Simulation summary

## zinc-blende AlAs in F-43m, Co on Al's site
r²SCAN with HSE06 band edges results
remark: such peaks were too low in GaN; this method missed its lab check on levels
luminescence peak if a centre of charge 0 captures an electron radiatively: 1.29 eV

## amorphous Ga2O3, Ga atom (bonded to 5 O; 3.56 Å from the defect) at interstitial H (charge -1; as a hydroxyl; nearest metals Ga at 2.4 Å, Ga at 2.7 Å, Ga at 3.6 Å, Ga at 3.7 Å and Ga at 3.7 Å)
HSE06 on r²SCAN geometries results
remark: such values missed their lab check; a learned potential made the glass; metals trap two of the electrons, and in HSE06 such forms are almost never as stable as charge +1
gallium-71 quadrupolar coupling C_Q: -9.9 MHz

## clean Si(001)-(2×1), reaction PH3(g) → PH2* + H* (dissociative adsorption; PH2 goes to the Si atom and H to the C atom) at the two atoms of one dimer (bare Si and bare C), 2.36 nm² slab cell
transition-state theory on r²SCAN+rVV10 results
remark: this method missed its lab check on barriers; the adsorbed state is at another site
log10 k (s⁻¹) for barrier crossing from the adsorbed state, 400 °C: 5.6
log10 k (s⁻¹) for barrier crossing from the adsorbed state, 600 °C: 7.2
log10 k (s⁻¹) for barrier crossing from the adsorbed state, 800 °C: 8.2
log10 k (s⁻¹) for barrier crossing from the adsorbed state, 1000 °C: 8.9

## 2H-MoS2 in P63/mmc, I on S's site
HSE06 hybrid DFT results
remark: this method missed its lab check
max. stable charge state q: 1 e